Calculated properties

gaseous TaF2(NH2), name: amidodifluorotantalum
functional: ωB97M-V//ωB97X-D3(BJ)
relative electronic energy of the triplet (singlet = 0): 0.34 eV

[Ta(O$_2$)(OH)$_3$(H$_2$O)$_2$] in aqueous solution, distorted pentagonal bipyramidal, singlet, ligand bound by 2 O; ligand, in any protonation state: peroxide
functional: B3LYP-D4/C-PCM with no outer waters
bond distance d(O–H) for the H with the most positive atomic charge: 0.972 angstrom
vibrational ZPE: 247.2 kJ/mol
coordination number of Ta: 7

amorphous phase of In-Ga-Zn-O with 1:2:1 cation stoichiometry, In atom (neighbours O at 2.05, 2.13, 2.16, 2.26 and 2.37 Å; nearest metal Ga at 2.79 Å; 2.13 Å from the defect) at an O vacancy (charge +1; the missing O was bonded to 1 In, 1 Ga and 1 Zn; nearest metals Ga at 1.9 Å, In at 2.1 Å, Zn at 2.1 Å, Zn at 3.4 Å and Ga at 3.5 Å)
functional: HSE06 on r2SCAN geometries
remark: not checked against measurements; a learned potential made the glass; this method's Ga and In couplings were 30 to 70% too small in two measured radicals; the isotropic part lacks core polarization; this form is never the stable one in HSE06
isotropic ¹¹⁵In HFCC: 1319 MHz
¹¹⁵In hyperfine coupling tensor principal component (smallest in magnitude): 1268 MHz
principal hyperfine parameter A$_{ii}$ of ¹¹⁵In (second largest in magnitude): 1271 MHz
principal ¹¹⁵In hyperfine coupling constant of greatest magnitude: 1417 MHz

amorphous In-Ga-Zn oxide (In:Ga:Zn = 2:1:1), Ga atom (bonded to 5 O; to 4 O without the defect; 3.51 Å from the defect) at an O vacancy (charge 0; the missing O was bonded to 1 Ga and 2 Zn; nearest metals Ga at 1.6 Å, Zn at 1.6 Å, Zn at 2.8 Å, Zn at 3.0 Å and Zn at 3.3 Å)
functional: LAK on r2SCAN geometries
remark: such values missed their lab check; a learned potential made the glass; the sign means little, as η is near 1
⁷¹Ga NMR quadrupolar coupling parameter C_Q: 12.5 MHz